DFT results

MS2 predicts that an isolated sheet of germanium(II) sulfide (+1% biaxial strain in its plane) has an electron affinity of 3.4 eV.

revPBE gives an isolated sheet of BiSb<sub>5</sub>Te<sub>9</sub> (+1% uniaxial strain in its plane, at right angles to a shortest lattice vector) an electron affinity of 4.3 eV.

HSEsol predicts that an isolated sheet of boron antimonide has an electron affinity of 4.2 eV.

PBE gives an isolated sheet of Bi<sub>2</sub>Te<sub>2</sub>S (+3.6% uniaxial strain along a shortest lattice vector) an electron affinity of 4.8 eV.

PBE0@PBE predicts that an isolated sheet of arsenic(III) telluride (+1.6% biaxial strain in its plane) has an electron affinity of 3.9 eV.

PBEsol predicts that an isolated sheet of ScSbTe<sub>3</sub> (remark: doubtful) has an electron affinity of 3.5 eV.

HSE06@PBE gives a sheet of BiInSe3 (+1.6% biaxial strain in its plane) (remark: doubtful) an electron affinity of 5.0 eV.

HSE06@PBE predicts that an isolated sheet of tin(IV) selenide has an electron affinity of 5.1 eV.

PBE0@PBE gives an isolated sheet of BiSbSeTe<sub>2</sub> (+4.5% uniaxial strain in its plane, at right angles to a shortest lattice vector, other dimensions held) an electron affinity of 4.5 eV.

LAK gives an isolated sheet of HfZrS<sub>4</sub> (+1.5% biaxial strain in its plane) an electron affinity of 5.1 eV.

LDA predicts that a sheet of WMoS4 has an electron affinity of 4.1 eV.

PBE predicts that a sheet of HfS2 has an electron affinity of 5.1 eV.

LDA predicts that an isolated sheet of germanium monoselenide (-2% biaxial strain in its plane) has an electron affinity of 3.5 eV.

PBE predicts that a sheet of Sb8Se6Te5S (+2% biaxial strain in its plane) (remark: doubtful) has an electron affinity of 4.1 eV.

WC predicts that an isolated sheet of In<sub>2</sub>GaSe<sub>3</sub> (-1% uniaxial strain along a shortest lattice vector) has an electron affinity of 4.0 eV.

LDA predicts that an isolated sheet of WMo<sub>3</sub>O<sub>12</sub> (+1% biaxial strain in its plane) (remark: doubtful) has an electron affinity of 7.3 eV.

PBE gives an isolated sheet of molybdenum(IV) sulfide an electron affinity of 4.3 eV.

PBE gives an isolated sheet of GeBi<sub>2</sub>Te<sub>4</sub> (remark: doubtful) an electron affinity of 4.9 eV.

PBEsol predicts that an isolated sheet of MoSeTe (remark: doubtful) has an electron affinity of 4.8 eV.

HSE06@PBE gives an isolated sheet of lead monoxide an electron affinity of 2.2 eV.

rVV10 gives an isolated sheet of Sn<sub>2</sub>Ge<sub>2</sub>SSe<sub>3</sub> (+1% biaxial strain in its plane) (remark: doubtful) an electron affinity of 3.4 eV.

rev-vdW-DF2 gives an isolated sheet of Hf<sub>2</sub>ZrS<sub>6</sub> (+1% biaxial strain in its plane) an electron affinity of 5.3 eV.

PBE gives an isolated sheet of bismuth trichloride (-2.4% biaxial strain in its plane) an electron affinity of 3.8 eV.

PBE gives a sheet of InGa5Te5Se (+2.25% biaxial strain in its plane) (remark: doubtful) an electron affinity of 4.2 eV.